First-principles data

gaseous SiF3N(CH3)2 | PBE0-D3(BJ) | shortest C–H bond: 1.090 Å | length of the longest C-H bond: 1.10 Å | d(C-N): 1.45 Å | d(Si-N): 1.67 Å | d(Si-F): 1.58 Å
gaseous NEtMe⁺, singlet, rearranged, cation of: ethylmethylaminyl radical | ωB97X-D3(BJ) | shortest carbon–hydrogen distance: 1.088 Å | shortest C-C distance: 1.475 Å | shortest carbon–nitrogen distance: 1.278 Å
gaseous CH3CH(CH3)NCH2 | PBE0-D3(BJ) | shortest C–H bond: 1.090 Å | length of the longest C-H bond: 1.10 Å | shortest C–N bond: 1.260 Å | length of the longest C-N bond: 1.45 Å | C-C distance: 1.52 Å
gaseous CH3CHCO | PBE0-D3(BJ) | shortest C–H bond: 1.080 Å | length of the longest C-H bond: 1.09 Å | shortest C-C distance: 1.310 Å | length of the longest C-C bond: 1.50 Å | d(C-O): 1.16 Å
gaseous CH3Cl⁻, doublet, in loosely held pieces, anion of: chloromethane | ωB97X-D3(BJ) | shortest carbon–hydrogen distance: 1.089 Å | C–Cl interatomic distance: 3.683 Å
gaseous CH3NHCCH | PBE0-D3(BJ) | shortest C–H bond: 1.060 Å | length of the longest C-H bond: 1.09 Å | C-C distance: 1.20 Å | shortest C–N bond: 1.340 Å | length of the longest C-N bond: 1.45 Å | d(N-H): 1.01 Å
gaseous BuPO3H2⁺, doublet, rearranged, cation of: butylphosphonic acid | ωB97X-D3(BJ) | shortest carbon–hydrogen distance: 1.100 Å | shortest C-C distance: 1.491 Å | shortest carbon–phosphorus distance: 1.770 Å | shortest phosphorus–oxygen distance: 1.557 Å | shortest oxygen–hydrogen distance: 0.971 Å
gaseous cyclo[CH(CH3)CH2CH2CH2CH2] | PBE0-D3(BJ) | shortest C–H bond: 1.090 Å | length of the longest C-H bond: 1.10 Å | shortest C-C distance: 1.510 Å | length of the longest C-C bond: 1.55 Å
gaseous BH2OC(CH3)(CHC(CH3)(O)) | PBE0-D3(BJ) | shortest C–H bond: 1.080 Å | length of the longest C-H bond: 1.09 Å
gaseous CH3CH2CHCH2 | PBE0-D3(BJ) | shortest C–H bond: 1.080 Å | length of the longest C-H bond: 1.10 Å | shortest C-C distance: 1.330 Å | length of the longest C-C bond: 1.52 Å
gaseous cyclo[CH(CH3)CH2CH2CH2CH2CH2] | PBE0-D3(BJ) | shortest C–H bond: 1.090 Å | length of the longest C-H bond: 1.10 Å | C-C distance: 1.52 Å